{"compound": "yttrium oxyselenide", "space_group": "P6_3/mmc, no. 194", "method": "DFT-r2SCAN", "high-frequency dielectric constant ε∞": 5.08, "ionic part of the relative permittivity": 8.12, "RI": 2.25, "optical birefringence": 0.001, "reflectivity below the band gap": 0.149, "αe [Å³ per formula unit]": 11.9}
{"compound": "Li3AlGeO5", "space_group": "Pna21", "method": "DFT-r2SCAN", "high-frequency dielectric constant ε∞": 2.77, "ionic part of the relative permittivity": 3.37, "RI": 1.66, "optical birefringence": 0.023, "reflectivity below the band gap": 0.062, "αe [Å³ per formula unit]": 9.14}
{"compound": "Mg(ClO4)2·2H2O", "space_group": "C2/m", "method": "r2SCAN and r2SCAN+rVV10", "remark": "has imaginary modes", "high-frequency dielectric constant ε∞": 2.25, "RI": 1.50, "optical birefringence": 0.017, "reflectivity below the band gap": 0.040, "αe [Å³ per formula unit]": 12.8, "highest polar longitudinal optical phonon frequency [1/cm]": 3811}
{"compound": "cadmium beryllium selenide CdBeSe2", "space_group": "Cm, no. 8", "method": "DFT-HSE06", "high-frequency dielectric constant ε∞": 5.97, "RI": 2.44, "optical birefringence": 0.075, "reflectivity below the band gap": 0.176, "αe [Å³ per formula unit]": 13.3}
{"compound": "barium strontium oxide Ba3SrO4", "space_group": "Pm-3m, no. 221", "method": "DFT-HSE06", "high-frequency dielectric constant ε∞": 3.61, "RI": 1.90, "optical birefringence": 0.000, "reflectivity below the band gap": 0.096, "αe [Å³ per formula unit]": 18.1}
{"compound": "Tm2MgSe4 spinel", "method": "DFT-HSE06", "high-frequency dielectric constant ε∞": 5.49, "RI": 2.34, "optical birefringence": 0.000, "reflectivity below the band gap": 0.161, "αe [Å³ per formula unit]": 26.8}
{"compound": "calcium silver titanium fluoride CaAg2TiF8", "space_group": "P2/m, no. 10", "method": "DFT-r2SCAN", "remark": "has imaginary modes", "high-frequency dielectric constant ε∞": 2.75, "RI": 1.66, "optical birefringence": 0.121, "reflectivity below the band gap": 0.061, "αe [Å³ per formula unit]": 15.9, "highest polar longitudinal optical phonon frequency [1/cm]": 668}
{"compound": "rubidium platinum sulfide RbPt2S3", "space_group": "R-3m, no. 166", "method": "DFT-HSE06", "high-frequency dielectric constant ε∞": 6.58, "RI": 2.56, "optical birefringence": 0.987, "reflectivity below the band gap": 0.193, "αe [Å³ per formula unit]": 22.8}